r2SCAN meta-GGA gives matlockite-type BaFI in P4/nmm (remark: doubtful) a hole mass (harmonic mean over directions) of 1.012 m_e.
DFT (PBEsol) predicts that B2 HfRu in #221 (remark: doubtful) has a mean Fermi velocity of 6.587 10⁵ m/s.